Simulation summary

r2SCAN run on Pd4Ag5 in C2/m, +0.75% biaxial strain in the (001) plane finished: longest distance from Ag to its first shell of neighbours = 2.867 Å, strain normal to the (001) plane = -0.883 %